DFT-r2SCAN run on EuAmZr2O7 (space group Imma) finished: local magnetic moment on Eu = 6.17 μB, local magnetic moment on Am = 5.22 μB